LaYLu2O6 [Pm], -2% uniaxial strain along [100] by revTPSS (remark: doubtful) → CBM effective mass 0.56 m₀
CdGeAs$_{2}$ [Amm2, No. 38] by PBE → maximum first-shell bond length around germanium 2.707 Å
D022 HfAl3 [I4/mmm] by RPBE → mean atomic volume 17.7 Å^3/atom
CdZnO2 [R3m], +1% biaxial strain in the (0001) plane by PET-OMat-S (machine-learned potential) → mean atomic volume 14.8 Å^3/atom
h-BN by r²SCAN+rVV10 (remark: doubtful) → hole effective mass (harmonic mean over directions) 1.009 m₀
ordered SnS$_{0.125}$Se$_{0.875}$ [Cm, No. 8] by rev-vdW-DF2 → mean atomic volume 26.9 Å^3/atom
Na$_{3}$Cl$_{2}$Br [P-6m2, No. 187], (0001) in-plane biaxial strain of -1.5% by PBEsol → strain-induced change in total energy 1.761 meV/atom, average in-plane normal stress (+ tensile, − compressive) -0.816 GPa
CuInSe$_{2}$ [C2/m, No. 12] by PET-MAD-S 1.6 (machine-learned potential) (remark: doubtful) → bulk modulus B 81 GPa [lab value: CuInSe2 (chalcopyrite, I-42d): bulk modulus = 53.6 GPa]
Li$_{2}$TaNbO$_{6}$ [C2, No. 5], (100) in-plane biaxial strain of -1% by LDA → CBM effective mass 1.47 m₀
stishovite (SiO2) [P42/mnm] by r2SCAN → enthalpy of formation -2.88 eV per atom [lab value: formation enthalpy = -874.4 kJ/mol (stishovite, 298 K)]
K2Mn3Ge5O14 [P-1] by PBE+U → highest spin magnetic moment among all atomic sites 4.590 μB
Hf4Co7Ge6 [Im-3m], +1.5% biaxial strain in the (110) plane, other dimensions held by PBE (remark: doubtful) → average in-plane normal stress (+ tensile, − compressive) 5.938 GPa
PbTi$_{2}$SnO$_{6}$ [P4mm, No. 99] by PBEsol → enthalpy of formation -2.41 eV per atom
Ga3InAs4 [P3m1] by PBE+D3(BJ) (remark: doubtful: it includes the strain energy of another functional's geometry) → enthalpy of formation -0.25 eV per atom
RuPt [P4/mmm], -1.6% biaxial strain in the (001) plane by rSCAN → calculated bandgap 0.00 eV
Cd$_{3}$SeTe$_{2}$ [P3m1, No. 156] by GLLB-SC → calculated bandgap 0.83 eV
Ag3Cd3Sn2 [Pmm2], +0.75% shear strain between [001] and [100] by PBE+D3 → N(E) within ~0.2 eV of E$_{F}$ 0.312 states/eV per atom
ordered Hf$_{0.5}$Ti$_{0.5}$O$_{2}$ [R-3m, No. 166], in the unit cell of HfZrO$_{4}$ by r2SCAN → hole effective mass (harmonic mean over directions) 0.655 m₀
alpha-FeSi$_{2}$ by PBE → lowest zone-centre optic mode frequency (negative when imaginary) 222.8 cm-1
wurtzite MgSe, shear strain of +5.4% between the [0001] and [11-20] directions by GW (G0W0 from PBE) → calculated bandgap 4.04 eV [lab value: unstrained MgSe (zinc blende, F-43m): band gap = 4.05 eV (300 K)]
TiNbSe$_{4}$ [Cmmm, No. 65] by MACE-MPA-0 (machine-learned potential) → mean atomic volume 23.6 Å^3/atom
Sc2YAlO6 [P-6m2] by PBEsol → CBM effective mass 0.62 m₀
In$_{3}$Li$_{5}$O$_{4}$ [C2/m, No. 12] by PBE+D3(BJ) (remark: doubtful: it includes the strain energy of another functional's geometry) → enthalpy of formation -1.22 eV per atom
CoNiGeSi [Pmm2, No. 25], +2.4% strain applied along the [001] axis by PET-OMat-S (machine-learned potential) (remark: doubtful: it relaxed to a cell whose proportions differ from the given one's by over 8%) → strain-induced change in total energy 4.907 meV/atom, uniaxial stress (tension positive) 5.345 GPa